Computed values

Calculations on the etch step (*O)3Si(CH3) + HF(g) + H2O(g) → (*O)3SiF + CH4(g) + H2O(g) (HF replacing CH3, with H2O as the proton's relay) on α-cristobalite SiO$_{2}$(101) with 4.9 Si-CH$_{3}$ per nm² (1.63 nm² cell) with transition-state theory on rev-vdW-DF2//r2SCAN+rVV10 (remark: r2SCAN+rVV10 missed its lab check on barriers) yield a log10(k/s⁻¹) for barrier crossing from the adsorbed state at 25 °C of -21.2, a log10(k/s⁻¹) for barrier crossing from the adsorbed state at 250 °C of -7.4 and a log10(k/s⁻¹) for barrier crossing from the adsorbed state at 600 °C of -0.1.